DFT results

O vacancy near the interface of ZrO₂/SiO₂ on Si(001), 0.1 Å into the amorphous SiO2 from interface 1, the upper (001) face of Si against SiO2, at a site bonded to 2 Si, Fermi level at the VBM of Si, against O2 molecules by DFT-r2SCAN (remark: one site in one model; not checked against measurements) → defect formation energy E_f for q = 0 4.62 eV
electron-induced loss of a singly charged chlorine cation from gas-phase AlCl₂(OH₂) leaving neutral AlCl(OH₂) and 2 free electrons by ωB97M-V//ωB97X-D3(BJ) (remark: not checked against measurements) → minimum energy thermochemically required for the reaction at 0 K 16.31 eV
α-germanium monotelluride (R3m, no. 160), Fᵢ by DFT-HSE06 → closest fluorine–germanium distance, charge state +1 1.90 Å, closest fluorine–germanium distance, charge state -1 2.21 Å
*MoOCl₄ → *MoOCl₃ + *Cl on Mo(321) predosed with hydrogen to 10.8 atoms nm⁻², surface cell area 1.11 nm² by harmonic transition-state theory on r2SCAN+rVV10//rev-vdW-DF2 (remark: the same calculation in rev-vdW-DF2 missed its lab check on clean surfaces' barriers; may be too fast, as any rise to the separated fragments isn't counted) → log10 of the reactive sticking probability at 300 °C, assuming no blocking by the layer 0.0
bare Si(100) p(2×2) surface with tilted dimers, O atom (in C5MoO5; bonded to C; O-C 1.14 Å) of reacted Mo(CO)6 (split into C5MoO5 (on Si) and CO (on Si)), coverage = 0.85/nm2 by HSE06 ΔSCF on r2SCAN+rVV10 geometries (remark: its lab check passed, but had no case like this; other products may be lower; less sure, as electrons probably drifted into a level that the hole pulls down) → O 1s core-level binding energy (CLBE, from the surface's pre-adsorption vacuum level, aligned to one measured peak) 538.79 eV
Hf on Ga's site with added H near the interface of amorphous Al2O3 on amorphous InGaZnO4, 3.8 Å into the amorphous InGaZnO4 from interface 1 by DFT-HSE06 (remark: one site in one model) → total spin magnetization in charge state +2 0.00 μB
an extra Ru atom in amorphous Nb2O5, charge +3, mean over cells' lowest sites by DFT-r2SCAN (remark: this method missed its lab check; a learned potential made the glass) → distance from Ru to its nearest neighbor 1.96 Å
lanthanum-doped Hf₀.₅Zr₀.₅O₂, monoclinic P21/c polymorph, 6.25% cation-site substitution, 1.56% of O sites vacant as compensation, in-plane lattice fixed to the polar phase's (001) plane at +3% biaxial strain, most stable orientation of this phase, one Hf₁₅Zr₁₅La₂O₆₃ special quasirandom structure by DFT-PBEsol (remark: not checked against measurements) → relative energy with respect to the ferroelectric Pca2_1 film -84.5 meV per formula unit
surface reaction cyclo[CCH₂CH₂CH(O)CHCH₂CH₂CH](ads) → cyclo[CCH(O)CH₂CH₂CCHCH₂CH₂](ads) + H(ads) on Rh(111) by rev-vdW-DF2 (remark: not checked against measurements) → ΔrE for separately adsorbed species -0.41 eV
a-InGaZnO₄ (cooling rate 270 K/ps), Ga atom (bonded to 5 O; 3.87 Å from the defect) at interstitial H (charge +1; as a hydroxyl; nearest metals Ga at 2.3 Å, Zn at 2.5 Å, Zn at 2.7 Å, In at 2.8 Å and In at 3.5 Å) by DFT-r2SCAN (remark: such values missed their lab check; a learned potential made the glass; includes a lasting rearrangement of the glass) → ⁷¹Ga NMR quadrupolar coupling parameter C_Q -13.2 MHz, asymmetry parameter of the nuclear quadrupole interaction 0.52
the aqueous cleavage of the Si-Si bond of SiH2-SiH2 in the ring SiH2(SiH2)4 (a cluster model of amorphous silicon) by F⁻, 3 further explicit waters, etchant at 1 mol/L, associative path by ωB97M-V/SMD//B3LYP-D4 (remark: this method missed its lab check) → ΔG(separated reactants → reactant complex) at 25 °C 15.1 kJ mol⁻¹, Gibbs free energy change at 25 °C from the separated reactants to transition state 1 (Si-F bond-forming step) 55.0 kJ mol⁻¹, Gibbs free energy of the first intermediate (adduct) relative to the separated reactants at 25 °C 46.3 kJ mol⁻¹, G(INT2) − G(separated reactants) at 25 °C (bond broken, new group on the center) 69.8 kJ mol⁻¹, Gibbs free energy change ΔG from the free reactants to the 3rd intermediate (bond broken, central atom bearing a new group) at 25 °C 67.0 kJ mol⁻¹, free energy of the H-transfer transition state TS4 relative to the isolated reactants at 25 °C 80.6 kJ mol⁻¹
amorphous Al2O3 with 7.2 OH per nm², carrying the product of O-H* + WF6 → O-WF5* + HF, H2 adsorbed, 1.11 nm² cell, gas at 10 Pa by transition-state theory on HSE06-D3(BJ)//r2SCAN+rVV10 (remark: not checked against measurements; one patch of a glass that a learned potential made; the precursor's own reaction is doubtful; the slab has a lower form) → log10 of the equilibrium fractional coverage by the intact molecule at 250 °C, ignoring reactions -8.0
clean Si0.5Ge0.5(001)-2×1, band of the umbrella of SiH3 bonded to Si (one mode per cell) at the reacting site after the step SiH4(g) → SiH3* + H* (at the two atoms of one dimer (bare Si and bare Si)), cell area 2.5 nm² by r2SCAN+rVV10 (remark: not checked against measurements; this method's intensities are noisy on Si and Ge, and weak ones by twofold or more; the product may have lower forms) → infrared band strength per cell for out-of-plane polarisation 120 km/mol
free pair of neutral tin and thallium atoms, lowest state found, referenced to the free atoms by scalar-relativistic ωB97M-V (remark: not checked against measurements; lacks spin-orbit coupling, which matters here) → interaction energy at a separation of 1.2 Å 145.8 eV, interaction energy at a separation of 1.3 Å 94.27 eV, interaction energy at a separation of 1.4 Å 61.17 eV, interaction energy at a separation of 1.5 Å 39.81 eV, interaction energy at a separation of 1.6 Å 25.88 eV, interaction energy at a separation of 1.8 Å 10.64 eV
amorphous Ga-Zn oxide (Ga:Zn = 1:5), hydroxyl's O at interstitial H (charge +1) by HSE06 ΔSCF on r2SCAN geometries (remark: a learned potential made the glass; without the cell's charged background, about 0.2 eV higher per unit of positive charge; some sites include a lasting rearrangement of the glass) → mean shift in O 1s core-electron binding energy (ΔCEBE) across 8 sites, measured from the oxygen average in the defect-free film 1.60 eV, shift in O 1s core-electron binding energy (ΔCEBE) from the O average of the film without defects, minimum of 8 sites 1.07 eV, O 1s core-level shift (CLS) from the mean O 1s BE of the defect-free film, maximum across 8 sites 2.10 eV
AbbA BccB-stacked parallel InSe bilayer, under +2% biaxial strain, stacking listed bottom to top, anions in uppercase by rev-vdW-DF2 (remark: not checked against measurements) → VB edge position relative to E_vac on the upper side -5.761 eV, E_CBM − E_vac (top side) -5.106 eV
amorphous oxide with a metal composition of In:Ga:Zn = 2:1:1, Zn atom (bonded to 4 O; 3.62 Å from the defect) at an O vacancy (charge 0; the missing O was bonded to 1 In and 2 Ga; nearest metals In at 1.5 Å, Ga at 1.7 Å, Ga at 2.8 Å, Zn at 3.2 Å and Zn at 3.3 Å) by LAK on r2SCAN geometries (remark: such values missed their lab check; a learned potential made the glass) → electric quadrupole interaction constant C_Q(⁶⁷Zn) -22.8 MHz
Ir(111), with a quarter layer of O in fcc hollows (2×2), F atom (bonded to Ir of the surface; F-surface Ir 2.00 Å; one of 2 alike) of reacted NF3 (split into NO (with O from the slab, with no bond to the surface) and 3 × F (on Ir)), coverage 0.98 per nm² by r2SCAN+rVV10 (remark: other products may be lower) → height above the topmost non-hydrogen atom of the adsorbate-free surface 0.8 Å
wurtzite Al₀.₇₅Sc₀.₂₅N containing 8.33 at.% lanthanum relative to total cations, (0001) film, biaxial strain ε = +3%, one quasi-random cation arrangement in an Al₃₂Sc₁₂La₄N₄₈ cell by DFT-r2SCAN (remark: not checked against measurements) → basal-plane static dielectric constant at fixed strain 11.40, κ33 (static, fixed strain) 17.09
gaseous ZrF4(C2H4)⁺, doublet, in loosely held pieces, cation of: (ethylene)tetrafluorozirconium by ωB97X-D3(BJ) → d_min(Zr–F) 1.876 Å, d_min(Zr–C) 4.070 Å
metal-insulator-metal stack of amorphous HfO₂ and amorphous SiO₂ with TiN(001) electrodes (oxygen excess of 1.7 nm⁻²), N atom (bonded to 5 Ti at 2.08 to 2.14 Å; in the electrode's outer plane against the amorphous SiO2) in a stack by PBEsol ΔSCF on r2SCAN geometries (remark: atoms' shifts narrowly missed their lab check; one small model of the interface) → N 1s core-electron binding energy (CEBE) from the Fermi level, with one-line calibration to experiment 396.80 eV, N 1s chemical shift from the mean binding energy in the electrode interior -0.59 eV, nitrogen 1s binding energy shift excluding final-state screening, measured from the average line inside the electrode -0.48 eV, final-state contribution to the N 1s core-level shift relative to the mean line inside the electrode -0.11 eV
Co2Al9 (P21/c), r2SCAN structure, axes a < b < c by DFT-r2SCAN → vF (Fermi-surface average) 5.40 ×10⁵ m/s
amorphous oxide with a metal composition of In:Ga:Zn = 5:1:3, Zn atom (bonded to 4 O; 3.95 Å from the defect) at an O vacancy holding two H (charge +2; as one H on metal and a hydroxyl; the missing O was bonded to 3 In and 1 Ga; nearest metals Ga at 1.8 Å, In at 2.3 Å, In at 2.3 Å, In at 2.3 Å and In at 3.5 Å) by LAK on r2SCAN geometries (remark: such values missed their lab check; a learned potential made the glass) → electric quadrupole interaction constant C_Q(⁶⁷Zn) 23.2 MHz
the gas-phase dissociation Ru(allyl)Cl(CO)⁻ → RuCl(CO)⁻ + allyl by ωB97M-V//ωB97X-D3(BJ) (remark: not checked against measurements) → fragmentation energy at 0 K 2.45 eV
elementary step CH₃CH(CH₃)N* → CH₃C(CH₃)N* + H* at the Al/Ni-terminated (110) surface of NiAl by rev-vdW-DF2 → length of the breaking C-H bond in the transition state 1.63 Å, absolute value of the transition-state imaginary frequency, frozen slab 780 cm^-1, net Bader charge of the adsorbate at the transition state -1.33 e, zero-point energy contribution to the forward activation barrier -0.17 eV
atomic S adsorbed on α-cristobalite SiO2(101) with 2.4 OSiMe3 and 2.4 OH per nm², coverage 0.61 per nm² by HSE06-D3//r2SCAN+rVV10 (remark: not checked against measurements; distant slab atoms move, so it may depend on the cell's size; one of several forms of this termination; at best metastable, as a reacted form is lower in r2SCAN+rVV10) → ΔE_ads (negative means binding) -0.72 eV
bixbyite indium(III) oxide, Na_In, charge -1, spin 1/2, on the In site with 6 O at a mean 2.18 Å, about C1 symmetry, nucleus: In with 6 O at 2.12 to 2.22 Å, 2.16 Å from the atom with the most spin by r2SCAN on HSE06 geometries (remark: this charge is never the stable one) → CQ(¹¹⁵In) -90.9 MHz, net unpaired spin inside the atomic Voronoi polyhedron -0.008 electrons
Sc-doped polar orthorhombic Hf₀.₅Zr₀.₅O₂ (Pca2₁) with Sc on 12.5% of cation sites and charge-compensating vacancies on 3.12% of O sites, unstressed, one Hf₁₄Zr₁₄Sc₄O₆₂ SQS, uniform polarization inversion, SA-type oxygen displacement across the cation planes, Pbcm structure on the path by DFT-PBEsol (remark: the same calculation in r2SCAN+rVV10 missed its lab check; real films switch at far lower fields) → ideal coercive field from the steepest point of the switching energy profile, forward 18.9 MV/cm, intrinsic switching field from the maximum slope of the energy path, backward 19.6 MV/cm
zircon-type ZrSiO₄, As_O, optimal growth conditions for doping, As at 0 eV and O at -4.3 eV on a chemical-potential scale where the pure elements are 0 by r2SCAN with HSE06 band edges (remark: an unsure finite-size correction; not checked against measurements) → formation energy at the VBM for charge state +5 -8.13 eV, formation energy at the VBM for charge state +4 -5.43 eV, formation energy at the VBM for charge state +3 -3.33 eV
ZnO (bulk) (P63mc), etch reaction ZnO(s) + 2 CF3COOH(g) → Zn(CF3COO)2(g) + H2O(g) by HSE06-D3(BJ)//r2SCAN+rVV10 (remark: only r2SCAN+rVV10 has a lab check's verdict) → overall reaction energy per removed atom 0.96 eV
t-Hf₀.₅Zr₀.₅O₂ (100) slab in vacuum (P42/nmc, 8 cation layers), Miller indices referred to a 3.6 × 3.6 × 5.2 Å cell, alternating Hf and Zr planes, 1 O each replaced by 2 F per surface per 37 Å² cell by one-shot HSE06 on r2SCAN+rVV10 orbitals and geometries (remark: not checked against measurements; it may have no barrier to the lower form; rough, as the bare film leaves this phase; only metastable) → ΔE per O → 2 F exchange vs. the bare slab (HF in, H₂O out, negative if favorable) -2.217 eV
the gas-phase dissociative ionization e⁻ + α-terpinene → C9H13⁺ (SMILES C[CH]C1=CC=C(C)CC1) + CH3 + 2 e⁻, parent molecule: 1-isopropyl-4-methyl-1,3-cyclohexadiene by ωB97M-V//ωB97X-D3(BJ) → minimum energy thermochemically required for the reaction at 0 K 9.10 eV